First-principles data

r2SCAN meta-GGA gives Sc2PtCuAl4 [No. 38] a DOS at EF with SOC of 0.29 per eV per atom and a cohesive energy with SOC of 4.70 eV/atom.
r2SCAN meta-GGA gives FeRh3Ir12 [No. 123] a DOS at EF with SOC of 0.88 per eV per atom and a cohesive energy with SOC of 6.11 eV/atom.